DFT results

When Al diffusion along the coincidence interface of Rh(111) with Ti-terminated TiN(111) (matched at 16:13 surface cells, rotated by 13.9°, TiN strained by -0.4% and -0.4%) is calculated with r2SCAN (remark: this method missed its lab check; an idealized interface; metastable, as the host can rebuild around the defect), the E(Al_Rh + V_Rh pair) − E(most stable Al state there) is 1.40 eV.